{"formula": "tetragonal SrCuAlSi2", "sg": "No. 119", "xc": "r²SCAN", "electrons per atom (filled shells, Cu 3d)": 9.7, "band centre from the Fermi level (filled shells, Cu 3d) [eV]": -3.74, "electrons per atom (filled shells, Al 3p)": 2.2, "band centre from the Fermi level (filled shells, Al 3p) [eV]": -4.88, "electrons per atom (filled shells, Si 3p)": 3.4, "band centre from the Fermi level (filled shells, Si 3p) [eV]": -3.66}
{"formula": "monoclinic HgVTeO6", "sg": "No. 15", "xc": "r²SCAN", "electrons per atom (filled shells, Te 5p)": 1.2, "band centre from the valence band top (filled shells, Te 5p) [eV]": -6.72, "electrons per atom (filled shells, O 2p)": 5.0, "band centre from the valence band top (filled shells, O 2p) [eV]": -3.99}
{"formula": "orthorhombic RbYSnS3", "sg": "No. 62", "xc": "r²SCAN+rVV10", "electrons per atom (filled shells, S 3p)": 4.8, "band centre from the valence band top (filled shells, S 3p) [eV]": -2.64}
{"formula": "orthorhombic Y4CoSn8", "sg": "No. 25", "xc": "r²SCAN", "electrons per atom (filled shells, Y 4d)": 2.2, "band centre from the Fermi level (filled shells, Y 4d) [eV]": -2.14, "electrons per atom (filled shells, Co 3d)": 8.1, "band centre from the Fermi level (filled shells, Co 3d) [eV]": -1.65, "electrons per atom (filled shells, Sn 5s)": 1.4, "band centre from the Fermi level (filled shells, Sn 5s) [eV]": -7.37}